DFT results

Formula & Case & Method & Remark & s-projected atomic spin population (PAW sphere) [electrons] & p component of the local spin magnetization in the PAW sphere [electrons] & Atomic d spin population ρ$_d$ within the PAW radius [electrons] \\
\hline
a-In–Ga–Zn–O with cation ratio In:Ga:Zn = 4:2:3 & In atom (neighbours O at 2.03, 2.06 and 2.10 Å; nearest metal Zn at 2.70 Å; 3.54 Å from the defect) with the most spin in its sphere at an O vacancy holding one H (charge 0; as H on metal; the missing O was bonded to 2 In and 1 Zn; nearest metals Zn at 1.8 Å, In at 1.8 Å, In at 3.3 Å, Ga at 3.5 Å and In at 3.5 Å) & DFT-r2SCAN & a learned potential made the glass; it may ionize in a larger cell; this form is never the stable one in HSE06 & 0.138 & 0.079 & 0.001 \\